The reaction O-H* + Ru(EtCp)2 → O-Ru(EtCp)* + EtCpH (Ru(EtCp)2 = bis(ethylcyclopentadienyl)ruthenium) at a full inhibitor layer of (diethylamino)trimethylsilane (bound by SiMe3(NEt2) + H* → SiC3H9* + C4H11N; 0.7 per nm²) on methylated amorphous SiO<sub>2</sub> with 2.8 Si-CH<sub>3</sub>/nm² and 1.4 OH/nm² (model of SiOCH) (1.45 nm² surface unit cell, gas-phase pressure of 10 Pa) was studied in transition-state theory on r²SCAN+rVV10 (remark: not checked against measurements; one patch of a glass that a learned potential made; the slab may have a lower form; with estimated vibrations), where its base-10 logarithm of the product desorption rate constant in s⁻¹ at 250 °C equals 6.7 and its log10 of the fraction of impinging molecules that react at 250 °C equals -22.7.